We ran r²SCAN+rVV10 on BiB2Se6 [P-1] and found that its mass density is 4.88 g/cm3, its signed distance to the hull of all other phases (positive above) is 34 meV per atom and its cohesive energy per atom is 3.69 eV atom⁻¹.

When Sr2HgSn [Fm-3m] is calculated with r²SCAN+rVV10, the mass density is 6.42 g/cm3, the signed distance to the hull of all other phases (positive above) is -43 meV per atom and the cohesive energy per atom is 2.78 eV atom⁻¹.

We ran r²SCAN on strontium zirconium oxide (Sr$_{2}$ZrO$_{4}$) [#61] and found that its mass density is 5.08 g/cm3 and its cohesive energy per atom is 6.35 eV atom⁻¹.

We ran r²SCAN on Cr3SnS3 [Cm] and found that its mass density is 4.78 g/cm3, its signed distance to the hull of all other phases (positive above) is 141 meV per atom, its cohesive energy per atom is 3.84 eV atom⁻¹ and its total DOS at the Fermi energy is 0.39 per eV per atom.

We ran r²SCAN on LaRhB [Pbam] and found that its mass density is 7.82 g/cm3, its signed distance to the hull of all other phases (positive above) is 204 meV per atom, its cohesive energy per atom is 5.73 eV atom⁻¹ and its total DOS at the Fermi energy is 0.55 per eV per atom.

When hafnium telluride (Hf$_{25}$Te$_{52}$) [#147] is calculated with rev-vdW-DF2, the mass density is 7.96 g/cm3, the signed distance to the hull of all other phases (positive above) is 20 meV per atom and the total DOS at the Fermi energy is 0.31 per eV per atom.

When CoNb4SiTe4 [Ibam] is calculated with r²SCAN+rVV10, the mass density is 6.90 g/cm3, the signed distance to the hull of all other phases (positive above) is 69 meV per atom, the cohesive energy per atom is 5.26 eV atom⁻¹ and the total DOS at the Fermi energy is 0.19 per eV per atom.

We ran r²SCAN on antiperovskite Sc$_{3}$TlC and found that its mass density is 6.25 g/cm3, its signed distance to the hull of all other phases (positive above) is -134 meV per atom, its cohesive energy per atom is 5.12 eV atom⁻¹ and its total DOS at the Fermi energy is 0.06 per eV per atom.

When HfRuTaO7 [P21/c] is calculated with r²SCAN+rVV10, the mass density is 8.20 g/cm3 and the cohesive energy per atom is 6.76 eV atom⁻¹.

We ran r²SCAN on aluminum vanadium oxide (Al$_{2}$VO$_{4}$) [#91] and found that its mass density is 4.21 g/cm3, its signed distance to the hull of all other phases (positive above) is 36 meV per atom and its cohesive energy per atom is 6.31 eV atom⁻¹.

We ran r²SCAN on La$_{12}$Ni$_{7}$ intermetallic [#204] and found that its mass density is 6.83 g/cm3, its signed distance to the hull of all other phases (positive above) is 44 meV per atom, its cohesive energy per atom is 4.37 eV atom⁻¹ and its total DOS at the Fermi energy is 0.70 per eV per atom.

We ran r²SCAN on Au$_{5}$BO$_{4}$ [#111] and found that its mass density is 11.90 g/cm3, its signed distance to the hull of all other phases (positive above) is 318 meV per atom, its cohesive energy per atom is 3.84 eV atom⁻¹ and its total DOS at the Fermi energy is 0.32 per eV per atom.